Fm-3m Rb2S(111) on R-3m Ge4As2Te7(0001) / r2SCAN+rVV10 with HSE06 band edges / valence offset (film less substrate) -0.35 eV / conduction offset (film less substrate) 2.49 eV